DFT results

Calculations on intermetallic Nb3W13 in Amm2 with r2SCAN yield a heat of formation of -0.04 eV atom⁻¹.
With r2SCAN, we obtain for beta1-NiZn in P4/mmm a C11 of 258 GPa, a C12 of 100 GPa, a C13 of 157 GPa, a C33 of 197 GPa, a C44 of 123 GPa and a C66 of 80.0 GPa.
Calculations on Ag2AlCl6 in C2/c with r²SCAN+rVV10 yield a density of states at the Fermi energy of 0.34 per eV per atom.
With r2SCAN, we obtain for lanthanum nickel zinc germanide (La2NiZn3Ge4) in P-4m2 a volume per atom of 19.0 A^3/atom.
Calculations on La4Rh3Pt in Pmm2 with r2SCAN yield a C44 of 36.6 GPa, a C55 of 15.2 GPa and a C66 of 18.6 GPa.
With r²SCAN+rVV10, we obtain for potassium sodium niobium bromide (KNaNbBr6) in P-31c a depth of the opposite-spin VBM below the overall VBM of 1.81 eV and an opposite-spin conduction band edge above the CBM of 0.48 eV.
With r2SCAN, we obtain for intermetallic MgHfCo2 in P4/mmm a volume per atom of 15.1 A^3/atom.
Calculations on intermetallic La2MgCo2 in Immm with r2SCAN yield a heat of formation of 0.05 eV atom⁻¹.
With r2SCAN, we obtain for intermetallic LaAgIn3 in C2/m a volume per atom of 25.7 A^3/atom.
Calculations on intermetallic Mg2Rh2IrZn5 in P4/mbm with r2SCAN yield a minimum Rh–Zn interatomic distance of 2.50 Å, a minimum Mg–Rh interatomic distance of 2.53 Å and a minimum Ir–Zn interatomic distance of 2.67 Å.
Calculations on K2RaIrO4 in I-4m2 with r2SCAN yield a conduction-band density-of-states effective mass of 6.4 m_0, a conduction-band effective DOS at 300 K of 4.1e+20 cm⁻³, an energy separation to the next conduction band of the same spin of 0.00 eV, an effective hole mass of 7.5 m_0, a hole DOS mass mdh of 5.9 m_0 and an effective valence band density of states (300 K) of 3.6e+20 cm⁻³.
Calculations on Sc4Pt3Ge in R-3m with r2SCAN yield a reflectance at 450 nm of 33 %, a reflectance at 550 nm of 40 %, a reflectance at 633 nm of 46 % and a reflectance at 650 nm of 49 %.
With r2SCAN, we obtain for intermetallic Ti5NbRu6 in Immm a ρλ product along the least favorable axis of 19.4 ×10⁻¹⁶ Ω m².
Calculations on calcium copper silicide (Ca2CuSi) in Amm2 with r2SCAN yield an avg. Im ε_inter for λ from 800 to 2500 nm of 16.
With r2SCAN, we obtain for Ga2O3 in P63/mmc a bulk modulus B of 216 GPa. Experiment gives Ga2O3 (β, C2/m) a bulk modulus of 202 GPa.
With r2SCAN, we obtain for Sc2FeRuRh4B2 in P4/mbm a boron electric field gradient (Vzz) of 0.10 ×10²¹ V/m², an electric field gradient asymmetry η at the boron nucleus of 0.26, a B quadrupolar coupling constant CQ (absolute value) of 0.095 MHz and a position of the highest-frequency peak in the boron NQR spectrum of 0.048 MHz.
Calculations on Hf2ON2 in P1 with r2SCAN yield a mean atoms-in-molecules (AIM) basin volume for Hf of 10.7 Å³, a mean atoms-in-molecules (AIM) basin volume for O of 13.2 Å³ and a mean atoms-in-molecules (AIM) basin volume for N of 14.4 Å³.
Calculations on francium niobium fluoride (Fr2NbF6) in C2/m with r2SCAN yield a heat of formation of -3.24 eV atom⁻¹.
With r²SCAN+rVV10, we obtain for intermetallic ZrInBi2 in P4/mmm an In quadrupolar coupling constant CQ (absolute value) of 416 MHz, a position of the highest-frequency peak in the indium NQR spectrum of 69.3 MHz, a bismuth electric field gradient (Vzz) of 33.1 ×10²¹ V/m², an electric field gradient asymmetry η at the bismuth nucleus of 0.00, a Bi quadrupolar coupling constant CQ (absolute value) of 338 MHz and a position of the highest-frequency peak in the bismuth NQR spectrum of 56.3 MHz.
Calculations on Yb4Bi3 in I-43d with r²SCAN+rVV10 yield a density of states at the Fermi energy of 2.06 per eV per atom.
Calculations on intermetallic Hf5Ti2In5 in C2/m with r2SCAN yield a maximum integrated spin magnetization within an atomic sphere of 0.57 μ_B.
Calculations on intermetallic ScRuIn in Cmcm with r2SCAN yield a ħω_p (intraband, unscreened) of 1.89 eV, a minimum unscreened plasma energy over polarizations of 1.62 eV, a lowest-energy plasmon of 13.11 eV, a solar absorptance at zero transmittance of 46 %, a daylight transmission at 10 nm thickness of 19 % and a hyperbolic bandwidth of 0.00 eV.
Calculations on cesium copper osmium chloride (CsCu2OsCl8) in C2/m with r²SCAN+rVV10 yield an absolute value of the spin moment μS at the Cu site (SOC included) of 0.25 μ_B, an absolute value of the spin moment μS at the Os site (SOC included) of 1.20 μ_B and a total spin magnetic moment with spin-orbit coupling of 2.87 μB per formula unit.
Calculations on La2ZrN2S2 in I4/mmm with r2SCAN yield a bulk modulus B of 118 GPa.
With r2SCAN, we obtain for intermetallic Hf5Al3 in P6_3/mcm a Fermi-level DOS projected onto Hf 5d orbitals (per eV per Hf atom) of 1.10 and a Fermi-level DOS projected onto Al 3p orbitals (per eV per Al atom) of 0.20.
Calculations on copper gold gallium telluride (CuAuGa2Te4) in I-4 with r²SCAN+rVV10 yield a number of 4p electrons per gallium atom in filled states of 1.9, a number of 5s electrons per tellurium atom in filled states of 1.7, a mean energy of the filled tellurium 5s states measured from the valence band edge of -11.92 eV, a number of 5p electrons per tellurium atom in filled states of 4.4 and a mean energy of the filled tellurium 5p states measured from the valence band edge of -3.45 eV.
With r²SCAN+U, we obtain for cesium uranium rhenium oxide (Cs2URe3O12) in R-3m an absolute value of the spin moment μS at the Re site (SOC included) of 0.30 μ_B and a total spin magnetic moment with spin-orbit coupling of 1.98 μB per formula unit.
Calculations on UMo13P9 in P-6m2 with r2SCAN yield a number of 6d electrons per uranium atom in filled states of 2.8, a U 6d-band center vs. EF (occupied states) of -3.85 eV, a number of 5f electrons per uranium atom in filled states of 3.0, a U 5f-band center vs. EF (occupied states) of -1.01 eV, a number of 4d electrons per molybdenum atom in filled states of 5.4 and a Mo 4d-band center vs. EF (occupied states) of -3.17 eV.
With r2SCAN, we obtain for intermetallic Co4Ni3Pd in C2/m (remark: metallic, and in good metals electrons carry most of the heat) a B/G ratio of 2.72, a speed of sound (longitudinal) of 5.74 km/s, a shear sound velocity of 2.85 km/s, an average sound velocity of 3.20 km/s, a Debye temp. of 424 K and a minimum lattice thermal conductivity κ_min of 1.3 W/(m K).
With r²SCAN+rVV10, we obtain for the 119Sn Mössbauer spectrum of Sn3AsSCl in P2_1/m a ⟨δ⟩ relative to CaSnO3 or SnO2 of 3.28 mm/s.
With r²SCAN+U, we obtain for sodium calcium iron chloride (Na2CaFeCl6) in P1 an effective valence band density of states (300 K) of 1.3e+21 cm⁻³, an energy offset ΔE to the next same-spin valence band of 1.12 eV and a splitting between the highest spin-up and highest spin-down valence states of 0.80 eV.
With r2SCAN, we obtain for intermetallic Zr3Ni3Ga8 in C2/m a ħω_p (intraband, unscreened) of 2.73 eV, a minimum unscreened plasma energy over polarizations of 2.20 eV, a lowest-energy plasmon of 15.71 eV, a solar absorptance at zero transmittance of 44 %, a daylight transmission at 10 nm thickness of 19 % and a hyperbolic bandwidth of 0.00 eV.